r²SCAN predicts that ScAuIn (space group #189) has an average volume per atom of 20.4 Å³/atom.